DFT results

We ran RPBE ΔSCF on r2SCAN+rVV10 geometries on a surface Ir atom (bonded to H and 9 Ir, and to C and B of the adsorbate; 0.1 Å above the adsorbate-free surface's top heavy atom) beside reacted BMe3 (split into C2H6B (on Ir) and CH3 (on Ir)) on pristine Ir(111) (coverage 0.98 per nm²) (remark: its lab check passed, but had no case like this; other products may be lower) and found that its iridium 4f7/2 electron binding energy below the Fermi level after calibration against a single experimental peak is 60.66 eV and its XPS chemical shift of Ir 4f7/2 from the substrate component is -0.15 eV.